compound, symmetry, system, theory, remark, result
CsK3S2, P-4m2, -, PBEsol, -, V/N 35.8 Å3/atom
GaInAl₂, #123, -, HSE06, without LO-TO splitting, highest Γ-point phonon frequency 211 cm^-1
AlGa₂In₂As₅, #119, +1.6% isotropic strain within the (001) plane, PBEsol, -, V/N 25.2 Å3/atom
Bi4Te3S3, Pmn21, +1.5% shear strain between [010] and [100], r²SCAN+D3(BJ), -, average nearest-neighbor distance ⟨dNN⟩ 2.756 Å; minimum first-shell distance around Te 2.896 Å; maximum first-shell bond length around tellurium 3.360 Å
SnCs₂I₃Br, #107, -, DSH+SOC, -, calculated minimum direct energy gap 1.408 eV
KAsO₃ (potassium metaarsenate), #148, -, G0W0+BSE, -, binding energy of the lowest zero-momentum exciton 0.930 eV; 589 nm refractive index with excitonic contributions included 1.839
SnBa₂SbO₆, #225, -, MACE-MPA-0 (machine-learned potential), -, longitudinal sound velocity vl (polycrystalline) 5.760 km s⁻¹; isotropic aggregate VS 3.426 km s⁻¹; Debye temperature from elastic wave velocities 455.7 K
Al₂Cu₃Y, #65, -, LDA, -, V/N 14.9 Å3/atom
Au₂CaSi₂, #139, -, PET-OMat-S (machine-learned potential), without LO-TO splitting, highest Γ-point phonon frequency 428 cm^-1
Ta2W2CN3, Pm, -, PBEsol, -, Debye temperature from elastic wave velocities 603.7 K
Cr₃NbC₄, #221, -, PBEsol, doubtful: the cell and its end members may not have kept one structure, ΔE_mix vs. Fm-3m NbC and Fm-3m CrC 125.6 meV/atom
InGa3P2As2, Cm, -, PBEsol+D3(BJ), doubtful: it includes the strain energy of another functional's geometry, heat of formation -0.26 eV per atom
Ru₂NbTi, #123, under +1.2% shear between [100] and [001], HSE12, -, calculated energy gap 0.00 eV
ZnMg₅O₆, #164, +0.75% isotropic strain within the (0001) plane, PET-OMat-S (machine-learned potential), -, E_strain 1.213 meV/atom; average in-plane stress (σxx + σyy)/2 (tensile > 0) 2.637 GPa
NS₂O, #2, under 2 GPa pressure, r²SCAN, -, calculated minimum direct energy gap 2.390 eV
Al₃In₃NP₅, #156, -, HSE06, -, effective mass of electrons 0.16 m0
Rb2NaHgF6, Fm-3m, -, PET-MAD-S 1.6 (machine-learned potential), -, shear modulus (VRH average) 17.95 GPa; aggregate Young's modulus Y (VRH) 47.11 GPa; stiffness matrix element C11 70.90 GPa; stiffness matrix element C12 27.26 GPa; stiffness matrix element C44 15.75 GPa; VRH Poisson's ratio 0.312
ScAlO₃ (scandium orthoaluminate), #161, -, HSE06, -, calculated minimum direct energy gap 6.814 eV; direction-averaged hole mass mh (harmonic mean) 1.032 m0
Pd₂ZrO₆, #162, -, PBEsol, doubtful, static dielectric constant ε0 23.1
SnC (tin monocarbide), #136, +1% uniaxial strain parallel to [001], r²SCAN, -, lowest optical-branch frequency at the BZ center (negative for an imaginary mode) 49.67 cm^-1
Sn₂Si₃C₃, #6, +1% isotropic strain within the (100) plane, v2-sregTM, -, calculated energy gap 0.00 eV
VMgO₃, #63, -2% uniaxial strain parallel to [001], PBEsol+U, -, maximum local spin moment 1.036 Bohr magnetons
AuAg₂MnS₄, #121, "+1% biaxial strain in (001), no Poisson relaxation", LDA, -, magnetic moment 0.26 μB per atom
GaRhBa, #129, in the SrRhGa lattice, LDA+U, -, density of electronic states g(E) within roughly 0.2 eV on either side of the Fermi level 0.486 states/eV per atom